First-principles data

formula  space group  functional  remark  ΔE$_{mix}$ vs. Cm ScInAl$_{2}$N$_{4}$ and Cm ScInGa$_{2}$N$_{4}$ [meV/atom]
ScInAlGaN4  Cm  PET-OMat-S (machine-learned potential)  doubtful: the cell and its end members may not have kept one structure  -0.009